* RbNi(CN)2Cl (I4/mmm, #139): r2SCAN meta-GGA ρ$_{calc}$ 2.82 g/cm3
* SrLa$_5$F$_{17}$ (Cm, no. 8): r2SCAN meta-GGA ρ$_{calc}$ 5.58 g/cm3